Computed values

Calculations on tetragonal Tl2CdGeS4 in I-42m with DFT (LDA) yield a calculated minimum direct band gap of 0.800 eV.